Ag2C3S3 (space group P-1) by BEEF-vdW (remark: doubtful: it includes the strain energy of another functional's geometry) → ΔHf 0.09 eV atom⁻¹
CuFeCl3Br (space group P1) by DFT (r2SCAN) → ΔHf -0.93 eV atom⁻¹
Mg2ScTaO6 (space group R3) by r2SCAN+rVV10 (remark: doubtful: it includes the strain energy of another functional's geometry) → ΔHf -3.36 eV atom⁻¹
Cs2RbTl3I6 (space group C2/m) by hybrid DFT (HSE06) → ΔHf -1.26 eV atom⁻¹
HfZrTaS6 (space group Cm) by vdW-DF-C09 (remark: doubtful: it includes the strain energy of another functional's geometry) → ΔHf -1.64 eV atom⁻¹
HfTi2Cr2N5 (space group R3m), 30% unlike-species pairs, R3m ordering by DFT (r2SCAN) (remark: not the ground state; doubtful) → ΔHf -1.45 eV atom⁻¹
Cd4Sn2SeTe5 (space group P3m1) by DFT (r2SCAN) (remark: doubtful: it includes the strain energy of another functional's geometry) → ΔHf -0.38 eV atom⁻¹
ordered Ge0.5Sn0.5TiC (space group I-4m2) by DFT (LDA) (remark: doubtful: it includes the strain energy of another functional's geometry) → ΔHf 0.48 eV atom⁻¹
Hf3Ta2CrN6 (space group P3m1) by hybrid DFT (HSE06) (remark: doubtful: it includes the strain energy of another functional's geometry) → ΔHf -1.34 eV atom⁻¹
Au3Sn (space group Pmmn) by BEEF-vdW → ΔHf -0.06 eV atom⁻¹
Y2Sc2InN5 (space group C2) by DFT (r2SCAN) → ΔHf -1.64 eV atom⁻¹
CdAlBSnO6 (space group R3) by DFT (r2SCAN) (remark: doubtful: it includes the strain energy of another functional's geometry) → ΔHf -2.14 eV atom⁻¹